First-principles data

With r2SCAN+U, we obtain for HeCoF3 in No. 127 a mass density of 3.57 g/cm³.
With r2SCAN meta-GGA, we obtain for K5Fe2P4 in C2 a formation enthalpy of -0.4 eV/atom.